Calculated properties

Formula; Symmetry; System; Method; Remark; Result
Mo5WGe6Si6; Amm2; -; PBEsol; -; "N(E) within ~0.4 eV of E_F 0.182 states/eV per atom; WGeSi–MoGeSi mixing energy (Fmm2 endmembers as reference) -0.878 meV per atom"
BaSnZnSb₂; Cc, monoclinic; neutral Ba monovacancy (VBa), 30-atom cell; r2SCAN; doubtful; N(E) within ~0.4 eV of E_F 0.196 states/eV per atom
Y₂Pd₃Pt₃Si; P1, triclinic; -; PBEsol; -; N(E) within ~0.4 eV of E_F 0.308 states/eV per atom
Ni5AlSeS; Cmcm; -; LDA; -; N(E) within ~0.4 eV of E_F 0.547 states/eV per atom
Si6C5Ge; Pm; neutral C vacancy (site 4 of 5), 24-atom cell; PBEsol; -; N(E) within ~0.4 eV of E_F 0.124 states/eV per atom
Y8CoAgAu; Cm; -; MS-B86bl; -; N(E) within ~0.4 eV of E_F 0.898 states/eV per atom
Y₂Ru₃RhSi₄; P4̄m2, tetragonal; neutral Si self-interstitial (Siᵢ), 30-atom cell; r2SCAN+SOC; -; N(E) within ~0.4 eV of E_F 0.402 states/eV per atom
Ru2Co3Ni2; Cm; -; PBEsol; -; "N(E) within ~0.4 eV of E_F 1.438 states/eV per atom; near-E_F spin polarization -13.16 %; max. atomic spin moment m_s 1.257 Bohr magnetons"
VWCr₂; P4/mmm, tetragonal; neutral vanadium monovacancy (v_V), 32-atom cell; r2SCAN; -; N(E) within ~0.4 eV of E_F 0.781 states/eV per atom
Zr₂PtSi₂; Immm, orthorhombic; neutral Zr antisite on the Si site (ZrSi), 35-atom cell; HSE06; -; N(E) within ~0.4 eV of E_F 0.410 states/eV per atom
Ta₂Zn₃Al₃; Pmmm, orthorhombic; -; r2SCAN+D3(BJ); -; N(E) within ~0.4 eV of E_F 0.286 states/eV per atom
Cu3O; P-31m; -; r2SCAN+D4; -; N(E) within ~0.4 eV of E_F 0.240 states/eV per atom
MgRhZn; I4mm, tetragonal; Sn dopant on a Zn site (SnZn), 1 in 9; HSE06; -; N(E) within ~0.4 eV of E_F 0.220 states/eV per atom
IrO₂; P4₂/mnm, tetragonal; Be dopant on an Ir site (BeIr), 1 in 8; HSE06; -; N(E) within ~0.4 eV of E_F 0.313 states/eV per atom
Ta2N; P-31m; Mo substituting for Ta, 1 in 18; r2SCAN+SOC; -; N(E) within ~0.4 eV of E_F 0.377 states/eV per atom
Sr₂ZnIn₂; C2/m, monoclinic; Li dopant on a Zn site (LiZn), 1 in 6; r2SCAN; -; N(E) within ~0.4 eV of E_F 0.642 states/eV per atom